{"compound": "InScAl₂O₆", "space_group": "No. 8", "method": "DFT-PBEsol", "remark": "doubtful: the cell and its end members may not have kept one structure", "energy of mixing from InSc3O6 and InAl3O6 in the Cm structure [meV/atom]": 6.926}
{"compound": "ordered In₀.₅Al₀.₅ScO₃", "space_group": "No. 8", "method": "DFT-PBEsol", "remark": "doubtful: the cell and its end members may not have kept one structure", "energy of mixing from InSc3O6 and InAl3O6 in the Cm structure [meV/atom]": 32.50}